Simulation summary

When InGaAs2(100) in P-4m2 (film thickness 6.2 Å) is calculated with AM05, the E_vac − E_CBM is 4.46 eV.
We ran r2SCAN+D3(BJ)-ATM on the As_{S} defect (site 5 of 5) in Mg3Zn5S5Te3 in P3m1 (sublattice concentration 1/15) and found that its substitutional energy is 2.18 eV.
When Tl8Ga in C2/m is calculated with HSE06, the cell volume per atom is 29.1 Å³ per atom.
As measured, H6PNO4 (I-42d) has an optical gap of 6.8 eV (approximate one-photon absorption edge). When H6PNO4 in I-42d is calculated with PBE0, the calculated largest energy gap near the Fermi level is 8.266 eV and the calculated highest occupied to lowest unoccupied eigenvalue gap is 8.266 eV.
When Ba2IrPdIn4 in Amm2 is calculated with PET-MAD-S 1.6 (machine-learned potential), the lowest Γ-point phonon frequency excluding acoustic modes (imaginary reported as negative) is 59.35 1/cm.
We ran HSE06 on LiFeSiO4 in Pc and found that its calculated largest energy gap near the Fermi level is 4.331 eV, its calculated highest occupied to lowest unoccupied eigenvalue gap is 4.331 eV and its largest on-site spin moment is 4.011 μB.
When CaPtZn3(110) in Cmcm (film thickness 10.3 Å) is calculated with r2SCAN, the calculated band-gap energy is 0.00 eV.
When Te substituting for S (site 2 of 2) in Cd2SSe in Pmm2 (1 in 6) is calculated with r2SCAN, the calculated largest energy gap near the Fermi level is 1.110 eV and the calculated highest occupied to lowest unoccupied eigenvalue gap is 1.110 eV.
When Ca2LaIr(010) in Pnma (film thickness 9.6 Å) is calculated with r2SCAN, the WF is 2.62 eV.
We ran r2SCAN+SOC on the Bi_{Sb} defect in Hf4SbAs2P in P-6m2 (sublattice concentration 1/4) and found that its electronic DOS in a window of about ±0.4 eV centered on the Fermi energy is 0.279 states/eV per atom.
When Rb3OI in P63/mmc is calculated with HSE06, the calculated largest energy gap near the Fermi level is 2.050 eV and the calculated highest occupied to lowest unoccupied eigenvalue gap is 2.050 eV.
When a (100)-oriented slab of V5Mo2 (~9 Å thick ({332} of the parent cubic lattice)) is calculated with PBEsol, the electronic DOS in a window of about ±0.2 eV centered on the Fermi energy is 1.069 states/eV per atom.
When the Cr_{V} defect (5-fold site) in Ti2V3C4 in C2/m (sublattice concentration 1/9) is calculated with PBEsol+DMFT, the largest paramagnetic-state d-shell local moment at long times is 0.336 μB and the largest instantaneous d-shell magnetic moment is 1.927 μB.
We ran PET-OMAD-S (machine-learned potential) on Zn2Sn2PSb3 in C2 and found that its cell volume per atom is 28.5 Å³ per atom.
We ran PBEsol on VFeSb(11-20) in P63/mmc (film thickness 6.5 Å) (remark: doubtful) and found that its surface energy σ is 1.32 J/m^2.
We ran vdW-DF on BaLaTe2 in R-3m (remark: doubtful) and found that its electronic DOS in a window of about ±0.4 eV centered on the Fermi energy is 0.822 states/eV per atom.
We ran r2SCAN+D3(BJ)-ATM on F substituting for O (3-fold site) in CsOsNO3 in Pnma (1 in 12) and found that its total magnetic moment per cell is 1 μB and its largest on-site spin moment is 0.306 μB.
When Ca3Mg3Ni4O12 in Cmmm is calculated with r2SCAN, the cell volume per atom is 11.0 Å³ per atom.
When Ag8In(100) in I4/mmm (film thickness 8.7 Å) is calculated with vdW-DF2 (remark: doubtful: it includes the strain energy of another functional's geometry), the surface energy σ is 0.73 J/m^2.
When Cd2HgSe2Te in P3m1 is calculated with Stillinger-Weber (force field), the bulk elastic modulus is 48 GPa.
We ran SCAN on a neutral H interstitial in BaIrRhB2 in I-4m2 (25-atom cell, from the pure elements) (remark: doubtful: it includes the strain energy of another functional's geometry) and found that its defect formation energy is -0.66 eV.
When Nb8Al in Fmmm is calculated with PBEsol, the electronic DOS in a window of about ±0.4 eV centered on the Fermi energy is 1.042 states/eV per atom, the G_H is 53.53 GPa, the Hill-averaged Young's modulus is 145.8 GPa and the Hill-averaged Poisson ratio is 0.362.
We ran HSE06 on a sheet of PbFI in P4/nmm (2 layers) and found that its calculated band-gap energy is 2.95 eV.
We ran r2SCAN on CaLaIrCu(110) in Amm2 (film thickness 8.6 Å) and found that its surface energy σ is 0.89 J/m^2.
We ran BEEF-vdW on MnPtAl(11-20) in P63/mmc (film thickness 8.6 Å) and found that its net spin moment is 1.21 μB per atom.
We ran r2SCAN on Nb5Mo4(110) in I4/mmm (film thickness 13.6 Å) and found that its average nearest-neighbor distance ⟨d_NN⟩ is 2.733 Å, its separation of the film's two opposite outermost atomic planes is 11.29 Å and its shortest interatomic contact is 2.713 Å.
We ran PBEsol on a (110)-oriented slab of Fe5WSi4 (film thickness ~8 Å, plane indexed on the ordered lattice, Co replacing the outermost Fe atoms) and found that its WF is 4.91 eV.
When Ag2B2TeSe3 in P1 is calculated with HSE06, the median energy of optical transitions is 5.337 eV.
We ran HISS on Zr5CoPb3 in P63/mcm and found that its electronic DOS in a window of about ±0.4 eV centered on the Fermi energy is 0.662 states/eV per atom.
We ran HSE06 on the Cl_{N} defect in SiC2N4 in Pn-3m (sublattice concentration 1/16) (remark: doubtful: two programs disagree under PBEsol) and found that its relative change in mean atomic volume is 0.988 %.
We ran r2SCAN+rVV10 on the (100) surface of TiAuAl in I4mm (8.8 Å film) and found that its WF is 3.91 eV.
When BaAu2P4 in Fddd is calculated with MACE-MPA-0 (machine-learned potential), the formation energy from the elements is -0.47 eV/atom.